DFT results

* a Si dangling bond (backed by three Si) near the interface of HfSiO4 on Si(001), 0.6 Å into the Si from interface 1, the upper (001) face of Si against HfSiO4, total charge 0, reaction: Si• + H2O → Si-OH + H: r2SCAN+rVV10 (remark: one path at one site in one model; the released atom ends up bonded, not free; an end point may not be fully relaxed; more than one step, with one saddle converged; the path dips below its start; the reactants have a lower arrangement; not checked against measurements) forward barrier 0.70 eV
* polar orthorhombic (Pca21) ZrO2 with Mg on 3.12% of the cation sites and W on 3.12% of the cation sites, cell and ions relaxed to zero stress, single Zr30MgWO64 SQS cell, single-domain state, 1 along the long axis, 3 along P measured from the fluorite phase: r²SCAN (remark: not checked against measurements) elastic constant C44 82 GPa, elastic constant C55 76 GPa, elastic constant C66 112 GPa
* an adatom of Se on free-standing monolayer 2H-MoS2: HSE (remark: not checked against measurements) binding energy of the free neutral atom to the sheet (positive if bound) 1.13 eV
* B substituting for Si at the Σ9 (221)[1-10] symmetric tilt grain boundary in fluorite CoSi2, lowest-energy site, one solute atom per 1.27 nm²: r²SCAN shortest B-Co distance from the solute 1.96 Å, shortest B-Si distance from the solute 2.09 Å, Bader charge of the B solute -0.66 e, Voronoi volume of the B solute 11.2 Å³
* InF3(01-12) slab, reaction In(CH3)2* + F* → In vacancy + InF(CH3)2(g) at a top In atom (originally bonded to 6 F), periodic surface cell, 1.17 nm² in area: ωB97M-V//r2SCAN+rVV10 (remark: not checked against measurements; a state may be metastable) desorption energy of the etch product 2.71 eV
* InGaZnO4 quenched into the amorphous state at 270 K ps⁻¹, O atom (bonded to 2 In, 1 Ga and 1 Zn at 1.84 to 2.42 Å), quenched structure 3, no defects: HSE06 on r2SCAN geometries (remark: such values missed their lab check; a learned potential made the glass) quadrupole coupling C_Q of ¹⁷O 5.48 MHz
* hydroxylated monoclinic ZrO2(-111), with 4.5 bridging OH per nm², carrying the product of O-H* + RuCp2 → O-Ru(C5H5)* + CpH, H2 adsorbed, 1.33 nm² of surface per supercell: r2SCAN+rVV10 (remark: the precursor's own reaction is doubtful) shortest distance from the molecule's H to the surface's Zr 2.83 Å, net Bader charge of the adsorbed molecule 0.00 e
* indium gallium oxide (amorphous, 1 In per 2 Ga), Ga atom (bonded to 5 O; to 6 O without the defect; 3.67 Å from the defect) at an O vacancy (charge +2; the missing O was bonded to 2 In and 1 Ga; nearest metals Ga at 2.1 Å, In at 2.4 Å, In at 2.7 Å, Ga at 3.0 Å and Ga at 3.4 Å): r²SCAN (remark: such values missed their lab check; a learned potential made the glass) quadrupole coupling C_Q of ⁷¹Ga -22.6 MHz, field-gradient asymmetry η 0.21